rev-vdW-DF2 run on AlH2(EtCp) adsorbed on Al-terminated NiAl(100) (remark: an adsorbate's ring lies on the surface, and has nearly left its metal) finished: Al–H bond length in the adsorbate = 1.75 Å